rev-vdW-DF2 run on atomic H adsorbed on Al/Ni-terminated NiAl(110) precovered with 6.4 NH per nm², 0.94 nm² cell finished: d(H_ads–Ni_surf), shortest = 1.67 Å